Simulation summary

At the AIREBO (force field) level, a 2D sheet of carbon (in-plane ε_xx = ε_yy = -1.2%) shows a lowest zone-center optical phonon frequency (negative if imaginary) of 507.9 cm^-1.
At the PBE level, cubic CsO4Cl shows a lowest zone-center optical phonon frequency (negative if imaginary) of 23.28 cm^-1.